Computed values

Formula & System & Theory & Remark & Result \\
\hline
the reaction CHCHCHCHCH* → CHCHCHCCH* + H* on Si-terminated TaSi2(10-12) & - & r²SCAN+rVV10//rev-vdW-DF2 & not checked against measurements & energy of reaction with all species adsorbed separately -0.12 eV \\
the reaction cyclo[CH2CH2CH2CH2CH]* → cyclo[CH2CH2CH2CHCH]* + H* on Sc/Si-terminated ScSi(010) (axes c < a < b) & - & optB88-vdW//rev-vdW-DF2 & not checked against measurements; the program warned about an electronic state & energy of reaction with all species adsorbed separately 0.33 eV \\
(CH$_3$)$_3$CN(a) → CH$_3$C(CH$_2$)(CH$_3$)N(a) + H(a) on the Mo(111) facet & - & rev-vdW-DF2 & not checked against measurements & energy of reaction with all species adsorbed separately -0.18 eV \\
silicon (100)-(2×1) with a single fluorine on each dimer atom & etch step (*Si)2GeF2 → the surface without it + GeF2(g) (GeF2 leaving; once the site has reacted with 1 F2; Ge in place of the reacting Si atom), 1.18 nm² surface cell & RPBE//r²SCAN+rVV10 & r2SCAN+rVV10 missed its lab check on desorption & energy of reaction with the products at infinite separation 0.99 eV; E$_{des}$ of the gaseous product -0.28 eV \\